Calculations on NiRb<sub>2</sub>Se<sub>3</sub> (No. 139) with r²SCAN yield a magnetic moment of 0.00 μB/atom.

Calculations on the (103) facet of CoY (No. 141) with r²SCAN yield a work function of 3.11 eV.